Q: What does rev-vdW-DF2 give for the reaction Ru(dmpd)2* → Ru(CH3C(CH)CHC(CH2)CH3)(dmpd)* + H* on Ru(0001) precovered with 1.3 dmpd per nm² (1.59 nm² cell, dmpd: 2,4-dimethylpentadienyl) (remark: this method missed its lab check on clean surfaces' barriers)?
A: The activation barrier from the adsorbed reactant is 0.30 eV and the energy of the transition state less that on the clean surface, both relative to the gas is 0.54 eV.

Q: What does RPBE//rev-vdW-DF2 give for CCCH2CH2C(O)O* dissociation to CCCH2CHC(O)O* + H* at the (100) surface of iridium?
A: The activation barrier from the adsorbed reactant is 1.36 eV.

Q: What does rev-vdW-DF2 give for Al(CH3)3(ads) → Al(CH3)2(ads) + CH3(ads) on O-covered Mo(110), initial O coverage 6.2 atoms nm⁻² (surface cell area 1.12 nm²) (remark: this method missed its lab check on clean surfaces' barriers; an adsorbed state may be short-lived)?
A: The activation barrier from the adsorbed reactant is 0.05 eV.

Q: What does r2SCAN+rVV10//rev-vdW-DF2 give for *Rh(CH2CHCH2)(CO)2 → *Rh(CH2CHCH)(CO)2 + *H on Rh(211) predosed with hydrogen to 11.2 atoms nm⁻² (surface cell area 1.07 nm²) (remark: the same calculation in rev-vdW-DF2 missed its lab check on clean surfaces' barriers; the layer rearranges into a higher form than its reference, and a lower one may exist; the slab's lower magnetic state isn't used)?
A: The activation barrier from the adsorbed reactant is 0.63 eV and the energy of the transition state relative to the gas-phase reactant is -3.33 eV.

Q: What does optB88-vdW//rev-vdW-DF2 give for the reaction Ni(iPr-amd)2* → Ni(iPr-amd)* + iPr-amd* on Al/Ni-terminated NiAl(110) precovered with 3.0 C2H5 per nm² (1.64 nm² cell, iPr-amd: N,N'-diisopropylacetamidinate) (remark: the same calculation in rev-vdW-DF2 missed its lab check on clean surfaces' barriers; the surface itself rearranges; DFT didn't follow the whole path)?
A: The activation barrier from the adsorbed reactant is 0.29 eV.